Calculated properties

According to hybrid DFT (HSE06), Cu2In2YZr in P-6m2 has a mean atomic volume of 20.6 Å³ per atom.

At the DFT (r2SCAN) level, BaCaAuAg in F-43m shows a ρ(300 K) of 33.9 μΩ-cm.

At the DD-RSH-CAM level, I3Sc in R-3 ((0001) plane strained biaxially by -3%) shows a calculated lowest direct bandgap of 3.894 eV.

At the vdW-DF3-opt2 level, BaBi2CaZn in Cmc2_1 ((001) plane strained biaxially by +1.5%) (remark: without LO-TO splitting) shows a top zone-centre optical mode of 213 cm⁻¹.

At the r²SCAN+rVV10 level, Co5MnPt2 in I4/mmm shows a mean atomic volume of 12.5 Å³ per atom.

According to PET-OMAD-S (machine-learned potential), IrMoNb2 in Fm-3m (remark: without LO-TO splitting) has a top zone-centre optical mode of 206 cm⁻¹.

According to MS2, stannite-type Cu2GeHgS4 has an enthalpy of formation of -0.25 eV atom⁻¹.

According to hybrid DFT (HSE06), Al3N2P in Imm2 (biaxially strained by +1.6% in the (001) plane, cell otherwise fixed) has a calculated lowest direct bandgap of 0.659 eV.